Simulation summary

When tau-Ti₃Co₂₀B₆ is calculated with r2SCAN, the mean α_L (1000 K) is 10.7 10⁻⁶/K and the mean α_L (1300 K) is 10.8 10⁻⁶/K.